Simulation summary

crystal & space group & theory & K0 [GPa] \\
\hline
ZnBa3Te2O9 & P-3m1 & r²SCAN & 128 \\
HfCa2O4 & Pbam & r²SCAN & 136 \\
Co4ScGe6 & I-42m & r²SCAN & 148 \\
In2Pt3Ba & P6/mmm & r²SCAN & 111 \\
TiAg4 & I4/m & r²SCAN & 111 \\
SnSb4Te7 & P-3m1 & r2SCAN+rVV10 & 33 \\
HoCrO3 & Pnma & r2SCAN+U & 212 \\
SnMgCa & P21/m & r²SCAN & 44 \\
BaS3 & P21212 & r2SCAN+rVV10 & 35 \\
Zn4Pt4Y3 & Immm & r²SCAN & 119 \\
In4Au2Y3 & C2/m & r²SCAN & 75 \\
ordered Sr0.5Ca0.5Te & R-3m & r2SCAN+rVV10 & 39 \\
Al3Hf2C4 & P63/mmc & r²SCAN & 207 \\
AgY4Se3 & Cmmm & r²SCAN & 74 \\
Sn2PtFeTa2 & I-42d & r²SCAN & 182 \\
Zr7Sc & Immm & r²SCAN & 85 \\
ZrFe4Sb & F-43m & r²SCAN & 152 \\
Sr2CuAl & R3m & r2SCAN+rVV10 & 22 \\
C15H10AgN5O4 & P21 & r2SCAN+rVV10 & 17 \\
ZnMgScY & P4mm & r²SCAN & 57 \\
In6Zn3Sr2 & P-62m & r²SCAN & 48 \\
Ga5PtY & P4/mmm & r²SCAN & 93 \\
Sc5Rh4Sn & P4/mmm & r²SCAN & 121 \\
VOF2 & P1 & r2SCAN+U & 30 \\